At the transition-state theory on ωB97M-V//r2SCAN+rVV10 level, the reaction O-H* + WF6 → O-WF5* + HF on methylated a-SiO$_{2}$ (SiOCH model) with 2.8 Si-CH$_{3}$ and 1.4 OH per nm² (at a gas pressure of 10 Pa, in a 1.45 nm² simulation cell) (remark: r2SCAN+rVV10 missed its lab check on sticking probabilities; one patch of a glass that a learned potential made; the slab may have a lower form) shows an Arrhenius activation energy for reaction from the adsorbed state (250 °C) of 0.85 eV, a log10 k$_{fwd}$ (k$_{fwd}$ in s⁻¹, adsorbed reactant) at 250 °C of 3.0, a decadic logarithm of the reverse reaction rate constant, k in s⁻¹, at 250 °C of 3.6 and a log10 of the reaction probability per impingement at T = 250 °C of -8.9.
At the transition-state theory on HSE06-D3(BJ)//r2SCAN+rVV10 level, the reaction AsH3 → AsH2* + H* (with the H going to the surface's O) on amorphous HfO2 with 6.7 OH per nm² (1.19 nm² cell, gas at 10 Pa) (remark: r2SCAN+rVV10 missed its lab check on sticking probabilities; one patch of a glass that a learned potential made; other bonds change too) shows an Arrhenius activation energy for reaction from the adsorbed state (250 °C) of 0.73 eV, a log10 k$_{fwd}$ (k$_{fwd}$ in s⁻¹, adsorbed reactant) at 250 °C of 4.7, a decadic logarithm of the reverse reaction rate constant, k in s⁻¹, at 250 °C of 11.9 and a log10 of the gross forward rate per site in s⁻¹ at 250 °C, not corrected for the reverse reaction of -0.1.
At the transition-state theory on HSE06-D3(BJ)//r2SCAN+rVV10 level, the reaction N-H* + HfCpCl3 → N-Hf(C5H5)Cl2* + HCl (HfCpCl3 = trichloro(cyclopentadienyl)hafnium) at a full inhibitor layer of acetic acid (bound by AcOH + NH2* → C2H3O2* + NH3; 4.3 per nm²), less one molecule per cell, on amorphous Si3N4 with 4.3 NH2 and 4.3 NH per nm² (1.16 nm² cell, gas at 10 Pa) (remark: not checked against measurements; its edge-sharing tetrahedra may be unusually reactive; one patch of a glass that a learned potential made; the slab has a lower form; with estimated vibrations) shows an Arrhenius activation energy for reaction from the adsorbed state (250 °C) of 1.69 eV, a log10 k$_{fwd}$ (k$_{fwd}$ in s⁻¹, adsorbed reactant) at 250 °C of -3.2 and a log10 of the reaction probability per impingement at T = 250 °C of -9.8.
At the transition-state theory on HSE06-D3(BJ)//r2SCAN+rVV10 level, the reaction O-H* + Ru(cymene)(chd) → O-Ru(cymene)(chd·H)* (Ru(cymene)(chd) = (1,3-cyclohexadiene)(p-cymene)ruthenium) on non-crystalline TiO$_{2}$ with 4.1 surface OH groups per square nanometer (at a gas pressure of 10 Pa, in a 1.46 nm² simulation cell) (remark: r2SCAN+rVV10 missed its lab check on sticking probabilities; a lower path may exist; one patch of a glass that a learned potential made) shows an Arrhenius activation energy for reaction from the adsorbed state (250 °C) of 0.38 eV, a log10 k$_{fwd}$ (k$_{fwd}$ in s⁻¹, adsorbed reactant) at 250 °C of 8.0, a decadic logarithm of the reverse reaction rate constant, k in s⁻¹, at 250 °C of 6.4 and a log10 of the gross forward rate per site in s⁻¹ at 250 °C, not corrected for the reverse reaction of 4.1.
At the transition-state theory on optB88-vdW//r2SCAN+rVV10 level, the reaction HfCl4 → HfCl3* + Cl* at a full inhibitor layer of benzenethiol (bound by PhSH → C6H5* + S* + ½ H2; 2.0 per nm²), less one molecule per cell, on bare W(110) (1.48 nm² cell, gas at 10 Pa) (remark: not checked against measurements; with estimated vibrations) shows an Arrhenius activation energy for reaction from the adsorbed state (250 °C) of 0.27 eV, a log10 k$_{fwd}$ (k$_{fwd}$ in s⁻¹, adsorbed reactant) at 250 °C of 10.6, a decadic logarithm of the reverse reaction rate constant, k in s⁻¹, at 250 °C of 8.3 and a log10 of the gross forward rate per site in s⁻¹ at 250 °C, not corrected for the reverse reaction of 4.1.
At the transition-state theory on optB88-vdW//r2SCAN+rVV10 level, the reaction [C2H3O2]* + MoCp2H2 → H* + [C2H3O2]MoH(C5H5)2* (MoCp2H2 = bis(cyclopentadienyl)dihydridomolybdenum) at a full inhibitor layer of acetic acid (bound by AcOH + OH* → C2H3O2* + H2O; 5.4 per nm²) on non-crystalline Al$_{2}$O$_{3}$ with 7.2 surface OH groups per square nanometer (at a gas pressure of 10 Pa, in a 1.11 nm² simulation cell) (remark: not checked against measurements; a higher saddle may lie on the way; an unconfirmed saddle; one patch of a glass that a learned potential made; other bonds change too; the reference layer relaxed to a lower form; the slab has a lower form; with estimated vibrations) shows an Arrhenius activation energy for reaction from the adsorbed state (250 °C) of 3.20 eV, a log10 k$_{fwd}$ (k$_{fwd}$ in s⁻¹, adsorbed reactant) at 250 °C of -18.5, a decadic logarithm of the reverse reaction rate constant, k in s⁻¹, at 250 °C of -0.6 and a log10 of the gross forward rate per site in s⁻¹ at 250 °C, not corrected for the reverse reaction of -24.9.
According to transition-state theory on r2SCAN+rVV10, the reaction Ru(tmm)(CO)3 → C7H5O3Ru* + H* (by C-H scission; Ru(tmm)(CO)3 = tricarbonyl(trimethylenemethane)ruthenium) at a full inhibitor layer of thiophene (bound by thiophene → C4H4S*; 2.5 per nm²), less one molecule per cell, on clean ruthenium (0001) surface (at a gas pressure of 10 Pa, in a 1.57 nm² simulation cell) (remark: not checked against measurements; from a constrained structure, not a true saddle; the rate leaves out the wait in a deeper state, so may be far too fast; the top may be a constrained point on the way into the layer; with estimated vibrations) has an Arrhenius activation energy for reaction from the adsorbed state (250 °C) of 0.16 eV, a log10 of the attempt frequency for reaction from the adsorbed state in s⁻¹ at 250 °C of 12.8, a log10 k$_{fwd}$ (k$_{fwd}$ in s⁻¹, adsorbed reactant) at 250 °C of 11.3, a decadic logarithm of the reverse reaction rate constant, k in s⁻¹, at 250 °C of -3.5 and a log10 of the reaction probability per impingement at T = 250 °C of -0.1.
At the transition-state theory on rev-vdW-DF2//r2SCAN+rVV10 level, the reaction Ru(EtCp)2 → C14H17Ru* + H* (by C-H scission; Ru(EtCp)2 = bis(ethylcyclopentadienyl)ruthenium) at a full inhibitor layer of butanethiol (bound by BuSH → C4H9S* + ½ H2; 6.1 per nm²), less one molecule per cell, on clean copper (111) surface (at a gas pressure of 10 Pa, in a 1.48 nm² simulation cell) (remark: not checked against measurements; an unconfirmed saddle; with estimated vibrations) shows an Arrhenius activation energy for reaction from the adsorbed state (250 °C) of 2.41 eV, a log10 k$_{fwd}$ (k$_{fwd}$ in s⁻¹, adsorbed reactant) at 250 °C of -9.4, a decadic logarithm of the reverse reaction rate constant, k in s⁻¹, at 250 °C of 7.8 and a log10 of the reaction probability per impingement at T = 250 °C of -22.1.
At the transition-state theory on r2SCAN+rVV10 level, the reaction [C4H9S]* + MoOCl4 → Cl* + [C4H9S]MoOCl3 at a full inhibitor layer of butanethiol (bound by BuSH → C4H9S* + ½ H2; 5.6 per nm²) on bare TiN(100) surface (at a gas pressure of 10 Pa, in a 1.78 nm² simulation cell) (remark: not checked against measurements; from a constrained structure, not a true saddle; its electronic state is in doubt; the adsorbed precursor is ionized, so this holds only at about one per cell; the products lie above the transition state; the reference layer relaxed to a lower form; the top may be a constrained point on the way into the layer; with estimated vibrations) shows an Arrhenius activation energy for reaction from the adsorbed state (400 °C) of 1.80 eV, a log10 of the attempt frequency for reaction from the adsorbed state in s⁻¹ at 400 °C of 10.9 and a log10 k$_{fwd}$ (k$_{fwd}$ in s⁻¹, adsorbed reactant) at 400 °C of -2.6.
According to transition-state theory on r2SCAN+rVV10, the reaction benzaldehyde → C7H5O* + H* (by C-H scission) on clean molybdenum (110) surface (at a gas pressure of 10 Pa, in a 1.12 nm² simulation cell) (remark: this method missed its lab check on sticking probabilities) has an Arrhenius activation energy for reaction from the adsorbed state (250 °C) of 0.60 eV, a log10 of the attempt frequency for reaction from the adsorbed state in s⁻¹ at 250 °C of 13.0, a log10 k$_{fwd}$ (k$_{fwd}$ in s⁻¹, adsorbed reactant) at 250 °C of 7.3, a decadic logarithm of the reverse reaction rate constant, k in s⁻¹, at 250 °C of 4.2 and a log10 of the reaction probability per impingement at T = 250 °C of 0.0.
At the transition-state theory on optB88-vdW//r2SCAN+rVV10 level, the reaction Ru(dmbd)(CO)3 → C9H9O3Ru* + H* (by C-H scission; Ru(dmbd)(CO)3 = tricarbonyl(2,3-dimethylbutadiene)ruthenium) on bare Pt(111) (1.07 nm² cell, gas at 10 Pa) (remark: r2SCAN+rVV10 missed its lab check on sticking probabilities; its electronic state is in doubt; the adsorbed molecule has a nearly broken bond; with estimated vibrations) shows an Arrhenius activation energy for reaction from the adsorbed state (250 °C) of 0.62 eV and a log10 k$_{fwd}$ (k$_{fwd}$ in s⁻¹, adsorbed reactant) at 250 °C of 7.0.
At the transition-state theory on r2SCAN+rVV10 level, the reaction Si-H* + PCl3 → Si-Cl* + PHCl2 on 2×1-reconstructed Si(100) with both atoms of each dimer terminated by one H apiece (at a gas pressure of 10 Pa, in a 1.18 nm² simulation cell) (remark: this method missed its lab check on sticking probabilities) shows an Arrhenius activation energy for reaction from the adsorbed state (250 °C) of 1.22 eV, a log10 of the attempt frequency for reaction from the adsorbed state in s⁻¹ at 250 °C of 12.4, a log10 k$_{fwd}$ (k$_{fwd}$ in s⁻¹, adsorbed reactant) at 250 °C of 0.6, a decadic logarithm of the reverse reaction rate constant, k in s⁻¹, at 250 °C of -4.7 and a log10 of the reaction probability per impingement at T = 250 °C of -13.2.
At the transition-state theory on r2SCAN+rVV10 level, the reaction O-H* + HfCl4 → O-HfCl3* + HCl at a full inhibitor layer of (dimethylamino)trimethylsilane (bound by SiMe3(NMe2) + H* → SiC3H9* + C2H7N; 2.7 per nm²) on amorphous MoO$_{3}$ slab with a surface OH density of 4.1 per nm², modeling the native oxide on molybdenum (at a gas pressure of 10 Pa, in a 1.46 nm² simulation cell) (remark: not checked against measurements; a surface atom is drawn up, over an unknown barrier; from a constrained structure, not a true saddle; one patch of a glass that a learned potential made; the products lie above the transition state; with estimated vibrations) shows an Arrhenius activation energy for reaction from the adsorbed state (250 °C) of 0.55 eV, a log10 of the attempt frequency for reaction from the adsorbed state in s⁻¹ at 250 °C of 13.1, a log10 k$_{fwd}$ (k$_{fwd}$ in s⁻¹, adsorbed reactant) at 250 °C of 7.9 and a log10 of the reaction probability per impingement at T = 250 °C of -3.7.
According to transition-state theory on rev-vdW-DF2//r2SCAN+rVV10, the reaction Ru(chd)(CO)3 → Ru(chd)(CO)2* + CO (Ru(chd)(CO)3 = tricarbonyl(1,3-cyclohexadiene)ruthenium) on AlN(0001) with 0.75 ML NH$_{2}$ + 0.25 ML NH$_{3}$ on the surface Al atoms (at a gas pressure of 10 Pa, in a 1.00 nm² simulation cell) (remark: this method missed its lab check on sticking probabilities; the polar slab has an unscreened field) has an Arrhenius activation energy for reaction from the adsorbed state (250 °C) of 2.11 eV, a log10 k$_{fwd}$ (k$_{fwd}$ in s⁻¹, adsorbed reactant) at 250 °C of -6.8, a decadic logarithm of the reverse reaction rate constant, k in s⁻¹, at 250 °C of 11.9 and a log10 of the reaction probability per impingement at T = 250 °C of -20.7.